| Crystal | System | Method | Remark | ΔE vs. wurtzite (B4) [meV per formula unit] |
|---|---|---|---|---|
| B-doped layered hexagonal Al0.75Sc0.25N (4.17% of cation sites, layers held flat) | no applied stress, one SQS realization with cell contents Al34Sc12B2N48 | HSE06 on r2SCAN+rVV10 geometries | not checked against measurements | 126.7 |
| rock-salt ZnO co-doped with 4.17 at.% Li and 4.17 at.% Ga (cation basis) | no applied stress, one SQS realization with cell contents Zn44Li2Ga2O48 | GGA-PBEsol | the same calculation in r2SCAN+rVV10 missed its lab check | 200.0 |
| rock-salt Al0.75Sc0.25N doped with 16.7 at.% Y (cation basis) | no applied stress, one SQS realization with cell contents Al28Sc12Y8N48 | HSE06 on r2SCAN+rVV10 geometries | the same calculation in r2SCAN+rVV10 missed its lab check | 159.5 |
| layered hexagonal (held flat) GaN with Mg on 4.17% of the cation sites and O on 4.17% of the anion sites | stress-free, one quasi-random Ga46Mg2N46O2 cell | GGA-PBEsol | not checked against measurements | 425.6 |
| rock salt AlN with Mg on 8.33% of the cation sites and O on 8.33% of the anion sites | stress-free, one quasi-random Al44Mg4N44O4 cell | r2SCAN+rVV10 | this method missed its lab check | 250.1 |
| zincblende Al0.67Sc0.33N with 2.08% B cation substitution | no applied stress, one SQS realization with cell contents Al31Sc16BN48 | r2SCAN+rVV10 | not checked against measurements | 110.5 |
| rock salt ZnO with Cd on 16.7% of the cation sites | stress-free, one quasi-random Zn40Cd8O48 cell | DFT-LDA | the same calculation in r2SCAN+rVV10 missed its lab check | 193.4 |
| layered hexagonal (held flat) GaN with Sc on 37.5% of the cation sites | stress-free, one quasi-random Ga30Sc18N48 cell | r2SCAN+rVV10 | not checked against measurements | 166.1 |
| GaN:Zn,Zr (25 and 25 cat%, respectively), layered hexagonal structure with the layers fixed flat | no applied stress, one SQS realization with cell contents Ga24Zn12Zr12N48 | HSE06 on r2SCAN+rVV10 geometries | not checked against measurements | 190.6 |
| zincblende AlN with 8.33% Dy cation substitution | no applied stress, one SQS realization with cell contents Al44Dy4N48 | GGA-PBEsol | not checked against measurements | 54.3 |
| rock-salt GaN co-doped with 4.17 at.% Ca and 2.08 at.% Ta (cation basis) | no applied stress, one SQS realization with cell contents Ga45Ca2TaN48 | GGA-PBEsol | the same calculation in r2SCAN+rVV10 missed its lab check | 733.1 |
| h-BN-like AlN constrained to flat layers with 8.33% cation-site In forming continuous columns along [0001] | unstrained Al44In4N48 supercell | r2SCAN+rVV10 | not checked against measurements | 289.5 |